compound; symmetry; functional; result
tetragonal Nb5Al3; I4/mcm; r²SCAN; "stiffness matrix element C11 313 GPa; stiffness matrix element C12 83.2 GPa; stiffness matrix element C13 96.5 GPa; stiffness matrix element C33 295 GPa; stiffness matrix element C44 34.2 GPa; stiffness matrix element C66 94.7 GPa"
monoclinic C14H16N2OS; P2_1; r2SCAN+rVV10; mean atomic volume 9.5 Å³/atom
hexagonal HfFe6Sn6; P6/mmm; r²SCAN; D(EF) 0.25 per eV per atom
monoclinic VOF2; Cc; r2SCAN+U shifted to the HSE06 gap; "photon energy at which the direct absorption coefficient reaches 1 μm⁻¹ 4.55 eV; calculated absorption onset relative to the band gap 0.88 eV; photon energy at which the direct absorption coefficient reaches 10 μm⁻¹ 5.70 eV; direct contribution to the absorption coefficient at 589 nm 0.00 per μm; theoretical maximum power conversion efficiency of a 0.5 μm thick solar cell from direct absorption 0.2 %"